When sodium lutetium tetrafluoride [P3, trigonal] is calculated with r2SCAN, the bulk modulus is 91 GPa.

When NaNi₂O₄ (sodium nickel oxide) [Pmmn, orthorhombic] is calculated with r2SCAN+U, the bulk modulus is 93 GPa.

We ran r2SCAN+rVV10 on Pt₂HfS₄ (platinum hafnium sulfide) [I4₁/a, tetragonal] and found that its bulk modulus is 136 GPa.

When Li₂PtAl₃O₆ (lithium platinum aluminum oxide) [R-3m, rhombohedral] is calculated with r2SCAN, the bulk modulus is 176 GPa.

When Au₂In₄Bi intermetallic [R-3m, rhombohedral] is calculated with r2SCAN, the bulk modulus is 64 GPa.

We ran r2SCAN on TiW [Cmmm] and found that its bulk modulus is 202 GPa.

When wurtzite MgTe [P63mc] is calculated with r2SCAN, the bulk modulus is 37 GPa.

We ran r2SCAN on MgRhIn intermetallic [P-62m, hexagonal] and found that its bulk modulus is 105 GPa.

We ran r2SCAN on copper(II) titanate [P-1, triclinic] and found that its bulk modulus is 130 GPa.

We ran r2SCAN on Sc₄SbSeBr₄ [P2/c, monoclinic] and found that its bulk modulus is 20 GPa.

When CdZnAs₄ (cadmium zinc arsenide) [Cc, monoclinic] is calculated with r2SCAN, the bulk modulus is 55 GPa.

When molybdic oxide [C2/m, monoclinic] is calculated with r2SCAN+rVV10, the bulk modulus is 44 GPa.

We ran r2SCAN on Ni₃Ge₄ (nickel germanide) [C2/m, monoclinic] and found that its bulk modulus is 140 GPa.

We ran PBEsol on delta-Ni₃Sb and found that its bulk modulus is 195 GPa.

We ran r2SCAN+rVV10 on Sc₂HfB₆ (scandium hafnium boride) [R-3m, rhombohedral] and found that its bulk modulus is 219 GPa.

We ran r2SCAN+rVV10 on In₂Ag₂TeSe₃ [C2, monoclinic] and found that its bulk modulus is 51 GPa.

We ran r2SCAN+U on Li₄WO₅ (lithium tungsten oxide) [I4, tetragonal] and found that its bulk modulus is 76 GPa.

We ran PBEsol on InHf₆N₄ (indium hafnium nitride) [R-3m, rhombohedral] and found that its bulk modulus is 198 GPa.

We ran r2SCAN+rVV10 on BiPtRh₃Y₄Te₃ [R3m, rhombohedral] and found that its bulk modulus is 105 GPa.

We ran PBEsol on Ag3Cd3In [Ama2] and found that its bulk modulus is 84 GPa.

We ran r2SCAN on Fe₄CoAlSi₄ (iron cobalt aluminum silicide) [R3m, rhombohedral] and found that its bulk modulus is 248 GPa.

We ran r2SCAN on MnCuSn₄ intermetallic [P4/mcc, tetragonal] and found that its bulk modulus is 57 GPa.

We ran r2SCAN on MgAs₂O₆ [P-31m, trigonal] and found that its bulk modulus is 152 GPa.

We ran r2SCAN on V₂ReMn intermetallic [P4/mmm, tetragonal] and found that its bulk modulus is 154 GPa.

When TlCo4NbO7 [P63mc] is calculated with r2SCAN+U, the bulk modulus is 155 GPa.

When PdPt4S5 [P42/mmc] is calculated with r2SCAN, the bulk modulus is 137 GPa.

We ran r2SCAN+U on Cu3Ta7O19 [P63/mcm] and found that its bulk modulus is 199 GPa.

We ran r2SCAN on Tl₂HgS₂ (thallium mercury sulfide) [P-1, triclinic] and found that its bulk modulus is 17 GPa.

We ran r2SCAN on BaCa₄Se₅ (barium calcium selenide) [R-3m, rhombohedral] and found that its bulk modulus is 48 GPa.

When Ga₃S₄ (gallium sulfide) [P-3m1, trigonal] is calculated with r2SCAN, the bulk modulus is 26 GPa.

When CaAu₃HgBi intermetallic [R3m, rhombohedral] is calculated with r2SCAN, the bulk modulus is 90 GPa.

We ran r2SCAN on Sc₄As₃Te [P6₃/mmc, hexagonal] and found that its bulk modulus is 85 GPa.